r2SCAN+D3(BJ) predicts that the neutral I_Mg defect in I6Mg2V (space group P-31m, #162) (27-atom cell) (remark: doubtful: the moment doesn't fit the electron count, so bands are partly filled on this k-mesh) has a total spin moment per cell of 9 μ_B and a maximum local spin moment of 2.758 μ_B.